DFT results

1. Na2Be2AsP (#51): r2SCAN magnetic moment 0.00 μ_B/atom
2. Rb2PbSnBr6 (#225): r²SCAN+rVV10 magnetic moment 0.00 μ_B/atom
3. LaAc2In (#123): r²SCAN+rVV10 (remark: the magnetic order is undecided) magnetic moment 0.00 μ_B/atom
4. Ni2Zn2Ga (I4/mmm): r2SCAN magnetic moment 0.00 μ_B/atom
5. CaCd2Sb2 (P-3m1): r2SCAN magnetic moment 0.00 μ_B/atom
6. Ti3Nb3HgIn (#25): r2SCAN magnetic moment 0.00 μ_B/atom
7. Tl4BS3Br (Cm): PBEsol magnetic moment 0.00 μ_B/atom
8. NaOH (#14): r²SCAN+rVV10 magnetic moment 0.00 μ_B/atom